Simulation summary

| compound | space group | theory | result |
|---|---|---|---|
| LuSAt | Pmmn | r2SCAN + spin-orbit coupling | valence spin splitting 0.00 meV; valence spin splitting coefficient α 0.00 eV Å; conduction spin splitting 0.00 meV; conduction spin splitting coefficient α 0.00 eV Å |
| AgPuCl6 (silver plutonium chloride) | R-3 | r2SCAN+rVV10 | energy above hull 51 meV/atom; cohesive energy 3.35 eV/atom; density 4.50 g/cm³; formation energy with spin-orbit coupling -1.541 eV/atom |